Calculated properties

Q: What does HSE give for Cl substituting for Se in orthorhombic GeAsSe (Pnna, No. 52) (remark: a charge may not be stable; this method missed its lab check on levels)?
A: The photoluminescence linewidth at room temperature for recombination of a valence-band hole with the defect in charge state 0 is 0.43 eV.